Task: estimate the WC result for Pt3Ag in I4/mmm.
Answer: computed VBM–CBM gap 0.00 eV

Task: estimate the LDA result for TiAg2 in P6/mmm.
Answer: ΔHf 0.00 eV/atom

Q: What does r2SCANh give for CsZnBiF6 in P312 (-1.5% biaxial strain in the (10-10) plane)?
A: The computed minimum direct energy gap is 6.030 eV.

Q: What does HSE06 give for WVC2 in P31m (fixed WTiC2 cell)?
A: The computed VBM–CBM gap is 0.00 eV.